| Formula | Space group | Theory | per-atom electron population of the occupied Cl(3p) states | Barycentre of the filled part of the Cl 3p band referenced to the valence band edge E<sub>v</sub> [eV] |
|---|---|---|---|---|
| Cl<sub>6</sub>CsHoSn | P312 | r²SCAN+rVV10 | 5.5 | -2.41 |